Formula & Symmetry & System & Theory & Remark & Result \\
\hline
anatase titanium dioxide & - & chromium substituting for titanium, spin magnetic moments of 2 and 1 μB in charge states +2 and +1, respectively & r²SCAN & the same atoms are lower as another defect; the spin is unsure; from an extrapolated curve; such barriers missed their lab check, and real ones can be far lower & Marcus electron-capture barrier, q = +2 0.73 eV \\
beta-Si3N4 & P63/m & O on N's site next to a vacancy of N, on the N site with 3 Si neighbours at a mean 1.73 Å and the N site with 3 Si neighbours at a mean 1.74 Å, net spin 0 μB at charge 0 and 1 μB at charge -1, in a metastable form at charge 0 & HISS & such barriers missed their lab check, and real ones can be far lower & Marcus electron-capture barrier, q = 0 0.58 eV; E_b (Marcus), hole capture, q = -1 1.40 eV \\
4H-silicon carbide & - & pair made of phosphorus substituting for carbon and magnesium substituting for silicon, on the quasi-cubic site of C and the quasi-cubic site of Si, net spin 2 μB at charge +1 and 1 μB at charge 0 & DD-r2SCAN & the spin is unsure; such barriers missed their lab check, and real ones can be far lower & E_b (Marcus), hole capture, q = 0 0.02 eV \\
diamond cubic Si & Fd-3m & Ge on Si's site next to Te on Si's site, net spin 1 μB at charge +1 and 0 μB at charge 0 & DD-r2SCAN & depends on the cell's size; such barriers missed their lab check, and real ones can be far lower & Marcus electron-capture barrier, q = +1 0.39 eV \\
bixbyite In2O3 & Ia-3 & Te on O's site, net spin 0 μB at charge +2 and 1 μB at charge +1 & HSE & one charge is never the lowest (negative U); the host also self-traps holes; from an extrapolated curve; such barriers missed their lab check, and real ones can be far lower & E_b (Marcus), hole capture, q = +1 0.31 eV \\
alpha-quartz SiO2 & P3221 & vacancy of Si next to interstitial H, net spin 2 μB at charge +1 and 1 μB at charge 0 & HSE & one vibration describes it poorly; from an extrapolated curve; such barriers missed their lab check, and real ones can be far lower & Marcus electron-capture barrier, q = +1 0.31 eV; classical hole capture barrier at charge 0 from the configuration coordinate diagram 0.02 eV; E_b (Marcus), hole capture, q = 0 0.08 eV \\